Relaxed structures from a DFT study of MoO2(acac)2 adsorbed on Mo(110) precovered with 14.3 Zn per nm²

They can include metastable forms and reference structures, such as a clean host or a free molecule. Learned potentials proposed many of the starting structures, and made any amorphous part.

A slab (C10H14Mo101O6Zn25, net moment 0.9 μB), relaxed in rev-vdW-DF2 with the first 50 atoms held:
156
Lattice="13.6343 0 0 -4.5448 12.8545 0 0 0 30" pbc="T T F"
Mo 0 0 6
Mo 2.727 0 6
Mo 5.454 0 6
Mo 8.181 0 6
Mo 10.907 0 6
Mo -0.909 2.571 6
Mo 1.818 2.571 6
Mo 4.545 2.571 6
Mo 7.272 2.571 6
Mo 9.998 2.571 6
Mo -1.818 5.142 6
Mo 0.909 5.142 6
Mo 3.636 5.142 6
Mo 6.363 5.142 6
Mo 9.089 5.142 6
Mo -2.727 7.713 6
Mo 0 7.713 6
Mo 2.727 7.713 6
Mo 5.454 7.713 6
Mo 8.181 7.713 6
Mo -3.636 10.284 6
Mo -0.909 10.284 6
Mo 1.818 10.284 6
Mo 4.545 10.284 6
Mo 7.272 10.284 6
Mo 0.909 1.286 8.226
Mo 3.636 1.286 8.226
Mo 6.363 1.286 8.226
Mo 9.089 1.286 8.226
Mo 11.816 1.286 8.226
Mo 0 3.856 8.226
Mo 2.727 3.856 8.226
Mo 5.454 3.856 8.226
Mo 8.181 3.856 8.226
Mo 10.907 3.856 8.226
Mo -0.909 6.427 8.226
Mo 1.818 6.427 8.226
Mo 4.545 6.427 8.226
Mo 7.272 6.427 8.226
Mo 9.999 6.427 8.226
Mo -1.818 8.998 8.226
Mo 0.909 8.998 8.226
Mo 3.636 8.998 8.226
Mo 6.363 8.998 8.226
Mo 9.089 8.998 8.226
Mo -2.727 11.569 8.226
Mo 0 11.569 8.226
Mo 2.727 11.569 8.226
Mo 5.454 11.569 8.226
Mo 8.181 11.569 8.226
Mo 5.454 0.001 10.45
Mo 9.089 5.141 10.45
Mo 11.815 5.14 10.449
Mo 1.819 10.286 10.449
Mo -0.001 0.003 10.454
Mo 2.726 0.002 10.454
Mo 8.182 0.003 10.456
Mo 10.903 0.004 10.458
Mo -0.907 2.57 10.452
Mo 1.823 2.573 10.457
Mo 4.544 2.57 10.455
Mo 7.277 2.567 10.454
Mo 9.996 2.569 10.456
Mo 0.912 5.14 10.454
Mo 3.63 5.146 10.457
Mo 6.365 5.143 10.454
Mo -2.727 7.712 10.451
Mo 0.001 7.712 10.453
Mo 2.729 7.711 10.453
Mo 5.454 7.708 10.456
Mo 8.179 7.713 10.455
Mo -3.637 10.284 10.453
Mo -0.908 10.284 10.451
Mo 4.547 10.283 10.451
Mo 7.269 10.284 10.454
Mo 0.907 1.28 12.632
Mo 11.816 1.29 12.64
Mo 0.004 3.85 12.62
Mo 5.457 3.859 12.598
Mo 10.911 3.863 12.618
Mo -0.909 6.426 12.634
Mo 1.807 6.438 12.633
Mo 10.008 6.437 12.615
Mo -1.817 8.996 12.636
Mo 0.91 9 12.634
Mo 3.64 8.996 12.619
Mo 6.368 9.002 12.632
Mo 9.091 9.002 12.63
Mo -2.73 11.565 12.629
Mo -0.006 11.557 12.615
Mo 2.721 11.563 12.619
Mo 5.45 11.568 12.64
Mo 8.179 11.572 12.635
Mo 3.645 1.29 12.654
Mo 6.365 1.292 12.658
Mo 9.094 1.282 12.658
Mo 2.735 3.863 12.673
Mo 8.177 3.853 12.66
Mo 4.544 6.419 12.659
Mo 7.27 6.415 12.657
Zn 10.896 0.01 14.827
Zn 13.612 0.012 14.831
Zn -0.906 2.587 14.832
Zn 1.774 2.58 14.836
Zn 4.511 2.571 14.819
Zn 10.06 2.605 14.831
Zn 11.79 5.146 14.832
Zn 0.819 5.163 14.799
Zn 9.118 5.171 14.8
Zn 3.491 5.266 14.825
Zn -0.041 7.742 14.823
Zn 5.406 7.75 14.817
Zn 8.173 7.744 14.811
Zn 10.884 7.719 14.827
Zn 2.673 7.797 14.823
Zn -0.924 10.301 14.824
Zn 1.802 10.309 14.832
Zn 4.53 10.273 14.831
Zn 7.255 10.306 14.826
Zn 9.982 10.296 14.829
Zn -1.852 12.847 14.807
Zn 0.89 12.823 14.798
Zn 3.626 12.784 14.83
Zn 7.383 2.49 14.851
Zn 6.357 5.192 14.85
O 5.953 3.504 16.066
H 1.728 5.859 17.504
H 6.3 8.091 17.629
H -1.274 12.533 17.625
O 3.926 4.511 17.743
O 4.672 1.875 18.03
Mo 5.899 3.465 18.014
O 6.523 5.422 17.952
C 2.778 4.098 18.131
H 7.927 7.585 18.086
C 3.413 1.701 18.295
C 1.72 5.142 18.341
C 2.482 2.74 18.372
O 7.353 2.724 18.449
C 3.014 0.276 18.517
H 0.716 4.715 18.454
C 6.899 7.687 18.465
H 1.457 2.478 18.634
H 1.94 0.175 18.715
C 6.361 6.343 18.845
H 1.972 5.717 19.249
H 6.874 8.399 19.298
H -0.954 12.712 19.356
O 5.268 3.831 19.981
C 5.729 6.168 20.082
C 5.233 4.957 20.593
H 5.65 7.046 20.721
H 3.584 4.541 21.877
C 4.615 4.914 21.962
H 4.611 5.894 22.452
H 5.165 4.193 22.585

A slab (C10H14Mo101O6Zn25, net moment 1.1 μB), relaxed in rev-vdW-DF2 with the first 50 atoms held:
156
Lattice="13.6343 0 0 -4.5448 12.8545 0 0 0 30" pbc="T T F"
Mo 0 0 6
Mo 2.727 0 6
Mo 5.454 0 6
Mo 8.181 0 6
Mo 10.907 0 6
Mo -0.909 2.571 6
Mo 1.818 2.571 6
Mo 4.545 2.571 6
Mo 7.272 2.571 6
Mo 9.998 2.571 6
Mo -1.818 5.142 6
Mo 0.909 5.142 6
Mo 3.636 5.142 6
Mo 6.363 5.142 6
Mo 9.089 5.142 6
Mo -2.727 7.713 6
Mo 0 7.713 6
Mo 2.727 7.713 6
Mo 5.454 7.713 6
Mo 8.181 7.713 6
Mo -3.636 10.284 6
Mo -0.909 10.284 6
Mo 1.818 10.284 6
Mo 4.545 10.284 6
Mo 7.272 10.284 6
Mo 0.909 1.286 8.226
Mo 3.636 1.286 8.226
Mo 6.363 1.286 8.226
Mo 9.089 1.286 8.226
Mo 11.816 1.286 8.226
Mo 0 3.856 8.226
Mo 2.727 3.856 8.226
Mo 5.454 3.856 8.226
Mo 8.181 3.856 8.226
Mo 10.907 3.856 8.226
Mo -0.909 6.427 8.226
Mo 1.818 6.427 8.226
Mo 4.545 6.427 8.226
Mo 7.272 6.427 8.226
Mo 9.999 6.427 8.226
Mo -1.818 8.998 8.226
Mo 0.909 8.998 8.226
Mo 3.636 8.998 8.226
Mo 6.363 8.998 8.226
Mo 9.089 8.998 8.226
Mo -2.727 11.569 8.226
Mo 0 11.569 8.226
Mo 2.727 11.569 8.226
Mo 5.454 11.569 8.226
Mo 8.181 11.569 8.226
Mo 2.728 0.002 10.447
Mo 1.818 2.572 10.448
Mo 9.093 5.143 10.45
Mo 5.452 7.713 10.449
Mo 8.179 7.712 10.447
Mo 0.909 12.852 10.45
Mo 0.002 -0.001 10.451
Mo 8.178 0.001 10.452
Mo 10.907 0 10.452
Mo -0.91 2.571 10.45
Mo 4.546 2.574 10.454
Mo 7.267 2.575 10.457
Mo 9.997 2.573 10.452
Mo -1.815 5.143 10.453
Mo 0.906 5.143 10.456
Mo 3.641 5.139 10.454
Mo 6.36 5.139 10.454
Mo -2.72 7.714 10.461
Mo -0.009 7.719 10.464
Mo 2.724 7.715 10.457
Mo -3.629 10.279 10.457
Mo -0.907 10.277 10.461
Mo 1.818 10.28 10.454
Mo 4.544 10.284 10.451
Mo 7.273 10.282 10.45
Mo 0.902 1.274 12.615
Mo 3.63 1.285 12.616
Mo 6.358 1.286 12.64
Mo 9.086 1.288 12.638
Mo 11.813 1.279 12.626
Mo 10.9 3.844 12.618
Mo 0.004 3.858 12.645
Mo 8.178 3.86 12.64
Mo 1.817 6.428 12.598
Mo 7.27 6.433 12.615
Mo 9.996 6.416 12.612
Mo 6.371 9.008 12.616
Mo 9.089 8.994 12.634
Mo -2.723 11.571 12.633
Mo 0.011 11.575 12.611
Mo 2.736 11.582 12.617
Mo 5.459 11.575 12.623
Mo 8.185 11.566 12.634
Mo 2.734 3.862 12.655
Mo 5.457 3.854 12.655
Mo -0.898 6.44 12.691
Mo 4.541 6.419 12.657
Mo -1.822 9.002 12.682
Mo 0.903 8.985 12.691
Mo 3.634 8.994 12.652
Zn 2.71 0.038 14.836
Zn 8.166 0.005 14.831
Zn 10.893 0.007 14.825
Zn 13.625 0.005 14.825
Zn 1.828 2.526 14.797
Zn 4.556 2.493 14.832
Zn 12.707 2.548 14.801
Zn 7.275 2.569 14.829
Zn 9.992 2.581 14.828
Zn 0.9 5.09 14.785
Zn 11.776 5.122 14.808
Zn 6.441 5.157 14.835
Zn 9.098 5.156 14.833
Zn 2.79 7.719 14.794
Zn 5.506 7.717 14.797
Zn 8.14 7.715 14.835
Zn 10.764 7.704 14.813
Zn 1.826 10.329 14.806
Zn 4.562 10.315 14.801
Zn 7.267 10.29 14.824
Zn 9.974 10.303 14.82
Zn -0.945 10.424 14.814
Zn 0.896 12.84 14.835
Zn 3.774 5.045 14.875
Zn -0.195 7.853 14.911
O 2.285 6.057 16.004
O 0.24 7.553 16.861
H -0.932 2.863 17.533
Mo 1.514 6.666 17.712
H 4.179 10.472 17.68
O 2.918 8.135 17.768
O 0.516 4.946 17.976
H 5.271 3.968 18.113
H 5.314 9.178 18.068
C 0.864 3.739 18.307
C -0.265 2.761 18.405
H 0.091 1.727 18.473
C 4.472 9.761 18.473
C 2.181 3.364 18.585
O 3.104 5.542 18.577
C 3.248 4.273 18.702
H 2.376 2.309 18.776
C 3.326 8.85 18.773
C 4.638 3.789 18.998
H 4.667 2.719 19.238
H -0.87 2.995 19.297
H 4.801 10.322 19.356
O 1.087 7.155 19.672
H 5.069 4.373 19.824
C 2.759 8.81 20.052
C 1.68 8.002 20.442
H 3.188 9.469 20.804
C 1.137 8.077 21.839
H 0.069 8.338 21.801
H 1.206 7.084 22.309
H 1.67 8.81 22.455

A slab (C10H14Mo101O6Zn25, net moment 1 μB), relaxed in rev-vdW-DF2 with the first 50 atoms held:
156
Lattice="13.6343 0 0 -4.5448 12.8545 0 0 0 30" pbc="T T F"
Mo 0 0 6
Mo 2.727 0 6
Mo 5.454 0 6
Mo 8.181 0 6
Mo 10.907 0 6
Mo -0.909 2.571 6
Mo 1.818 2.571 6
Mo 4.545 2.571 6
Mo 7.272 2.571 6
Mo 9.998 2.571 6
Mo -1.818 5.142 6
Mo 0.909 5.142 6
Mo 3.636 5.142 6
Mo 6.363 5.142 6
Mo 9.089 5.142 6
Mo -2.727 7.713 6
Mo 0 7.713 6
Mo 2.727 7.713 6
Mo 5.454 7.713 6
Mo 8.181 7.713 6
Mo -3.636 10.284 6
Mo -0.909 10.284 6
Mo 1.818 10.284 6
Mo 4.545 10.284 6
Mo 7.272 10.284 6
Mo 0.909 1.286 8.226
Mo 3.636 1.286 8.226
Mo 6.363 1.286 8.226
Mo 9.089 1.286 8.226
Mo 11.816 1.286 8.226
Mo 0 3.856 8.226
Mo 2.727 3.856 8.226
Mo 5.454 3.856 8.226
Mo 8.181 3.856 8.226
Mo 10.907 3.856 8.226
Mo -0.909 6.427 8.226
Mo 1.818 6.427 8.226
Mo 4.545 6.427 8.226
Mo 7.272 6.427 8.226
Mo 9.999 6.427 8.226
Mo -1.818 8.998 8.226
Mo 0.909 8.998 8.226
Mo 3.636 8.998 8.226
Mo 6.363 8.998 8.226
Mo 9.089 8.998 8.226
Mo -2.727 11.569 8.226
Mo 0 11.569 8.226
Mo 2.727 11.569 8.226
Mo 5.454 11.569 8.226
Mo 8.181 11.569 8.226
Mo 8.179 0.004 10.445
Mo 10.908 0 10.449
Mo 1.82 2.572 10.448
Mo 4.544 2.572 10.45
Mo 11.815 5.14 10.447
Mo 8.179 7.713 10.448
Mo 4.544 10.284 10.446
Mo 7.273 10.279 10.447
Mo -0.908 2.571 10.451
Mo 7.268 2.571 10.451
Mo 9.998 2.571 10.452
Mo 0.907 5.144 10.453
Mo 6.356 5.146 10.453
Mo 9.089 5.144 10.45
Mo 3.631 5.151 10.46
Mo -2.721 7.716 10.456
Mo 0.001 7.713 10.467
Mo 2.72 7.714 10.465
Mo 5.45 7.712 10.453
Mo -3.629 10.28 10.454
Mo -0.905 10.28 10.464
Mo 1.818 10.282 10.461
Mo 0.91 12.848 10.456
Mo -4.542 12.853 10.451
Mo -1.813 12.85 10.453
Mo 0.911 1.281 12.632
Mo 3.64 1.287 12.627
Mo 6.37 1.295 12.618
Mo 9.089 1.292 12.628
Mo 11.819 1.284 12.639
Mo -0.006 3.841 12.614
Mo 2.719 3.846 12.617
Mo 10.898 3.844 12.625
Mo 5.447 3.862 12.633
Mo 8.174 3.857 12.635
Mo -0.918 6.415 12.645
Mo 7.269 6.428 12.626
Mo 9.984 6.414 12.612
Mo 3.647 9.014 12.643
Mo 6.374 9.007 12.625
Mo 9.087 8.994 12.629
Mo -2.73 11.57 12.628
Mo 5.475 11.591 12.59
Mo 8.19 11.569 12.629
Mo 1.814 6.441 12.686
Mo 4.544 6.434 12.66
Mo -1.821 8.987 12.67
Mo 0.906 8.992 12.691
Mo 0.01 11.572 12.655
Mo 2.734 11.563 12.651
Zn 2.689 0.037 14.809
Zn 8.174 0.022 14.827
Zn 13.608 0.011 14.826
Zn 5.433 0.071 14.816
Zn -0.907 2.579 14.825
Zn 1.824 2.56 14.833
Zn 4.538 2.582 14.831
Zn 7.26 2.577 14.827
Zn 9.993 2.572 14.826
Zn 0.902 5.065 14.8
Zn 3.626 5.096 14.808
Zn 6.364 5.144 14.816
Zn 9.077 5.146 14.825
Zn 11.783 5.127 14.807
Zn 2.796 7.675 14.84
Zn 5.515 7.726 14.819
Zn 8.152 7.707 14.834
Zn 10.773 7.705 14.809
Zn 4.667 10.345 14.769
Zn 7.316 10.285 14.838
Zn 9.982 10.3 14.826
Zn -0.978 10.361 14.796
Zn 6.346 12.846 14.824
Zn -0.153 7.648 14.859
Zn 1.865 10.398 14.862
O 2.339 9.041 16.28
O 0.062 7.757 16.866
H 4.151 5.105 17.633
H -1.376 12.388 17.678
Mo 1.317 8.57 17.806
O 0.387 10.393 17.826
H 4.771 0.137 18.102
O 2.584 7.082 18.196
H 4.952 11.319 18.309
C 3.861 7.069 18.443
C 4.48 5.707 18.495
H 5.576 5.757 18.506
C -0.627 12.414 18.489
C 4.607 8.221 18.699
H 5.682 8.105 18.831
C -0.189 11.017 18.803
C 4.044 9.497 18.912
O 2.786 9.725 18.874
C 4.929 10.674 19.204
H 3.487 0.067 19.36
H 4.135 5.186 19.404
H 5.958 10.38 19.444
O 0.531 8.317 19.733
H 4.503 11.271 20.022
C -0.429 10.469 20.067
C -0.096 9.164 20.466
H -0.939 11.1 20.793
H -1.092 7.77 21.738
C -0.47 8.672 21.835
H 0.442 8.374 22.373
H -1.009 9.427 22.419

A slab (C10H14Mo101O6Zn25, net moment 1 μB), relaxed in rev-vdW-DF2 with the first 50 atoms held:
156
Lattice="13.6343 0 0 -4.5448 12.8545 0 0 0 30" pbc="T T F"
Mo 0 0 6
Mo 2.727 0 6
Mo 5.454 0 6
Mo 8.181 0 6
Mo 10.907 0 6
Mo -0.909 2.571 6
Mo 1.818 2.571 6
Mo 4.545 2.571 6
Mo 7.272 2.571 6
Mo 9.998 2.571 6
Mo -1.818 5.142 6
Mo 0.909 5.142 6
Mo 3.636 5.142 6
Mo 6.363 5.142 6
Mo 9.089 5.142 6
Mo -2.727 7.713 6
Mo 0 7.713 6
Mo 2.727 7.713 6
Mo 5.454 7.713 6
Mo 8.181 7.713 6
Mo -3.636 10.284 6
Mo -0.909 10.284 6
Mo 1.818 10.284 6
Mo 4.545 10.284 6
Mo 7.272 10.284 6
Mo 0.909 1.286 8.226
Mo 3.636 1.286 8.226
Mo 6.363 1.286 8.226
Mo 9.089 1.286 8.226
Mo 11.816 1.286 8.226
Mo 0 3.856 8.226
Mo 2.727 3.856 8.226
Mo 5.454 3.856 8.226
Mo 8.181 3.856 8.226
Mo 10.907 3.856 8.226
Mo -0.909 6.427 8.226
Mo 1.818 6.427 8.226
Mo 4.545 6.427 8.226
Mo 7.272 6.427 8.226
Mo 9.999 6.427 8.226
Mo -1.818 8.998 8.226
Mo 0.909 8.998 8.226
Mo 3.636 8.998 8.226
Mo 6.363 8.998 8.226
Mo 9.089 8.998 8.226
Mo -2.727 11.569 8.226
Mo 0 11.569 8.226
Mo 2.727 11.569 8.226
Mo 5.454 11.569 8.226
Mo 8.181 11.569 8.226
Mo 2.725 0 10.45
Mo 1.817 2.569 10.449
Mo -1.816 5.143 10.447
Mo 2.727 7.712 10.449
Mo 5.458 7.713 10.447
Mo 8.18 7.714 10.448
Mo 1.814 10.284 10.445
Mo 4.544 10.285 10.446
Mo 5.461 0.002 10.456
Mo 8.182 0 10.461
Mo 10.905 0.006 10.465
Mo 13.624 0.002 10.46
Mo 4.55 2.567 10.453
Mo 7.276 2.568 10.464
Mo 9.999 2.57 10.467
Mo 12.722 2.572 10.453
Mo 0.909 5.141 10.451
Mo 3.639 5.14 10.451
Mo 6.368 5.137 10.454
Mo 9.089 5.135 10.456
Mo -0.001 7.713 10.452
Mo 10.906 7.713 10.451
Mo -0.91 10.287 10.451
Mo 7.272 10.287 10.453
Mo 9.992 10.289 10.453
Mo 0.916 1.297 12.617
Mo 3.636 1.281 12.627
Mo 0.012 3.867 12.614
Mo 2.732 3.856 12.633
Mo 5.452 3.859 12.628
Mo 10.915 3.868 12.646
Mo -0.9 6.44 12.625
Mo 1.82 6.425 12.639
Mo 4.547 6.419 12.629
Mo 7.274 6.431 12.629
Mo 10.006 6.445 12.612
Mo -1.821 9.004 12.635
Mo 0.903 8.996 12.628
Mo 3.622 8.97 12.59
Mo 6.358 8.984 12.625
Mo 9.088 9 12.626
Mo -2.734 11.573 12.633
Mo -0.007 11.559 12.618
Mo 5.443 11.553 12.643
Mo 6.363 1.275 12.654
Mo 9.095 1.291 12.691
Mo 11.802 1.284 12.686
Mo 8.19 3.863 12.67
Mo 2.735 11.564 12.651
Mo 8.174 11.568 12.66
Zn 0.042 0.023 14.808
Zn 2.716 0.002 14.831
Zn -0.838 2.601 14.8
Zn 1.831 2.568 14.833
Zn 4.498 2.594 14.81
Zn 7.176 2.609 14.796
Zn 0.903 5.136 14.825
Zn -1.814 5.177 14.807
Zn 3.617 5.162 14.826
Zn 6.343 5.151 14.826
Zn 9.054 5.269 14.809
Zn -0.002 7.716 14.826
Zn 2.731 7.731 14.824
Zn 5.469 7.669 14.838
Zn 8.178 7.74 14.834
Zn 10.901 7.722 14.826
Zn 4.529 10.147 14.768
Zn 7.281 10.219 14.819
Zn -3.635 10.281 14.817
Zn -0.916 10.291 14.828
Zn 1.796 10.281 14.827
Zn 0.837 12.85 14.816
Zn 6.424 12.801 14.838
Zn 10.009 2.735 14.861
Zn 3.545 12.771 14.862
O 4.985 12.771 16.277
O 9.973 2.49 16.868
H 5.12 2.249 17.688
H -4.321 12.434 17.65
Mo 9.631 1.034 17.806
O 7.601 1.285 17.829
H 5.108 0.536 18.107
O 11.462 0.346 18.192
H 3.732 9.535 18.301
C 7.364 12.003 18.433
C 5.356 1.536 18.497
H 9.182 10.837 18.457
C 8.856 11.884 18.487
C 6.535 10.908 18.684
C 6.818 1.605 18.81
H 7.009 9.936 18.81
C 5.144 11.003 18.901
O 4.502 12.11 18.871
C 4.339 9.77 19.192
H 4.731 1.76 19.369
H 4.966 8.9 19.422
H 9.223 12.346 19.418
O 9.602 1.853 19.736
H 3.64 9.964 20.018
C 7.253 2.011 20.076
C 8.593 2.146 20.472
H 6.485 2.268 20.804
H 9.558 3.556 21.749
C 8.928 2.659 21.843
H 9.527 1.903 22.375
H 8.036 2.899 22.432
